Simulation summary

Compound; Case; Theory; Remark; Result
product-side complex in the gas-phase protolytic ligand exchange Rh(CH₂CHCH₂)(CO)₂ + CH₃OH → Rh(CH₃O)(CO)₂ + CH₃CHCH₂; multiplicity = 1; ωB97M-V//ωB97X-D3(BJ); not checked against measurements; enthalpy at 298 K relative to the separated reactants 5.9 kJ/mol
wurtzite Al₀.₇₅Sc₀.₂₅N doped with Zn on 12.5% of cation sites and charge-compensated by vacancies on 4.17% of the N sites; zero external stress, random alloy modelled by one Al₃₀Sc₁₂Zn₆N₄₆ SQS; r2SCAN+rVV10; this method missed its lab check; "optical permittivity perpendicular to c 5.12; optical permittivity along c 5.40"
surface reaction BHCl_ads → BCl_ads + H_ads on single-crystal Rh(211); -; rev-vdW-DF2; this method missed its lab check; activation barrier from the adsorbed reactant 0.03 eV
a-In-Ga-O (cation ratio In:Ga = 1:2); "O atom (bonded to 3 Ga; 3.03 Å from the defect) at an O vacancy (charge 0; the missing O was bonded to 1 In and 2 Ga; nearest metals Ga at 1.6 Å, Ga at 1.7 Å, In at 2.2 Å, In at 3.3 Å and Ga at 3.5 Å)"; HSE06 on r2SCAN geometries; "such values missed their lab check; a learned potential made the glass"; quadrupole coupling C_Q of ¹⁷O 6.12 MHz
surface of amorphous InGaZnO₄, initially clean, with HCl adsorbed at an areal density of 12.0 nm⁻²; removal of one surface atom as ZnCl2(g), 1.16 nm² surface cell; rev-vdW-DF2//r2SCAN+rVV10; "not checked against measurements; a rebuilt layer, which a real surface needn't reach; an upper bound; one patch of a glass that a learned potential made"; removal energy (at the easiest site found, with any ligands taken from the surface) 1.52 eV
ClF₃ on Ta-ended bare θ-TaN(0001); coverage 1.12 per nm², reacted: split into Cl (on Ta) and 3 × F (on Ta), 3 Cl-F bonds opened; r2SCAN+rVV10; the surface is metastable, as it has a lower form; "shortest bond from adsorbate Cl to surface Ta 2.50 Å; shortest bond from adsorbate F to surface Ta 2.17 Å"
TiN(111) terminated by a full O overlayer where the next N plane would sit, with one H per three O; "reaction O-H* + HfCp(NMe2)3 → O-Hf(C5H5)(NMe2)2* + HNMe2 (with further changes of bonds; HfCp(NMe2)3 = (cyclopentadienyl)tris(dimethylamido)hafnium), 0.93 nm² supercell"; r2SCAN+rVV10; "not checked against measurements; other bonds change too"; reaction energy (from the separated reactants to the separated products) -3.31 eV
TiCl4 adsorbed on AlN(10-10), with one NH2 on each top Al and one H on each top N; coverage 1.08 per nm², intact; rev-vdW-DF2//r2SCAN+rVV10; not checked against measurements; adsorption energy (negative if bound) -1.39 eV